First-principles data

Nb$_{2}$Ti$_{3}$CN$_{4}$ [Cm] was studied in PBEsol, where its mean density of states in a window of roughly ±0.4 eV centred on E$_{F}$ equals 0.399 states/eV per atom.
A 2D sheet of SnSb$_{2}$Te$_{4}$ [R$\bar{3}$m] (2-layer-thick film) was studied in LDA, where its theoretical direct gap E$_{g}$,dir equals 0.363 eV.
Within PBE, Cd6TeSSe4 [Cm] is found to have a formation energy of -0.58 eV atom⁻¹.
the NiCoSi$_{2}$(100) surface [Pmn2$_{1}$] (t$_{film}$ = 6.3 Å) was studied in PBE, where its mean density of states in a window of roughly ±0.2 eV centred on E$_{F}$ equals 0.518 states/eV per atom.